DFT results

crystal & symmetry & case & functional & remark & result & measured \\
\hline
K2NaCrF6 & Fm-3m & - & r2SCAN & - & maximum local spin moment 2.539 μ_B & - \\
manganese iron gallium carbide (Mn$_{2}$FeGaC) & P4/mmm, tetragonal & neutral Fe-on-Ga antisite, supercell of 30 atoms & HSE06 & - & mean density of states in a window of roughly ±0.4 eV centred on E$_{F}$ 0.254 states/eV per atom; spin polarization near the Fermi level -25.23 %; total spin moment per cell 58.52 μ_B; maximum local spin moment 3.465 μ_B & - \\
intermetallic MgAu$_{2}$Sn & Fm$\bar{3}$m, cubic & (110) face, 7.1 Å slab & r²SCAN+SOC & doubtful: it includes the strain energy of another functional's geometry & surface energy σ 0.55 J/m2 & - \\
intermetallic CaPtPdGa$_{2}$ & P4/nmm, tetragonal & (100) face, 8.2 Å slab & r2SCAN & - & average distance from each atom to its closest neighbor 2.604 Å; height difference between the highest and lowest nuclei in the film 6.531 Å; shortest interatomic distance 2.470 Å & - \\
scandium silver telluride (ScAgTe$_{2}$) & P2/m, monoclinic & neutral Sc vacancy defect (site 1 of 2), 32-atom supercell, referenced to the pure elements & HSE06 & doubtful: it includes the strain energy of another functional's geometry & E$_{f}$ 4.88 eV & - \\
intermetallic Ta$_{4}$Mn$_{5}$NbNi$_{2}$ & C2/m, monoclinic & - & PET-OMat-S (machine-learned potential) & - & bulk modulus K 211 GPa & - \\
LiSr$_{4}$B$_{3}$N$_{6}$ & Im$\bar{3}$m, cubic & - & AK13 & - & orientationally averaged effective hole mass (harmonic average) 0.937 m_e & - \\
GaAl3As4 & I-42m & neutral Al vacancy (site 2 of 2), 32-atom cell & HSE06 & doubtful & computed widest DOS gap near the Fermi level E$_{F}$ 1.481 eV & undoped Ga0.25Al0.75As (alloy, F-43m): band gap = 2.0 eV (300 K, indirect, Schottky barrier photoresponse) \\
WV2O6 & P42/mnm & Cu substituting for W, 1 in 4 & PBEsol & - & energy of substitution 2.48 eV & - \\
rubidium lithium zinc oxide (RbLiZnO$_{2}$) & C2/m, monoclinic & Au at the Zn position, 1 out of 6 & LDA & - & total spin moment per cell 1 μ_B; maximum local spin moment 0.271 μ_B & - \\
beta-SO$_{3}$ & - & Pt at the S position, with 12.5% platinum & r²SCAN+D3(BJ) & - & computed ε(lowest unoccupied) − ε(highest occupied) 1.213 eV & - \\
tantalum oxide (Ta$_{2}$O$_{5}$) & Cmmm, orthorhombic & Sn at the Ta position, 1 out of 8 & r2SCAN & - & energy of substitution 6.72 eV & - \\
tungsten molybdenum vanadium sulfide (WMo$_{2}$VS$_{8}$) & P3m1, trigonal & neutral S vacancy defect (site 2 of 8), supercell of 36 atoms & rVV10 & - & average outward displacement of the defect's nearest neighbors 0.352 Å; maximum change in position of a host atom 1.471 Å & - \\
intermetallic Ru$_{2}$PtNiAl$_{4}$ & P4mm, tetragonal & (110) face, 10.6 Å slab & HSE06 & - & WF 4.90 eV & - \\
calcium copper tungsten oxide (CaCuW$_{2}$O$_{8}$) & P$\bar{1}$, triclinic & F at the O position (site 4 of 4), 1 out of 32 & r²SCANh & doubtful & computed widest DOS gap near the Fermi level E$_{F}$ 1.784 eV & - \\
SnPo & F$\bar{4}$3m, cubic & (110) face, 5.1 Å slab & HSE12 & - & computed minimum direct band gap 1.754 eV & - \\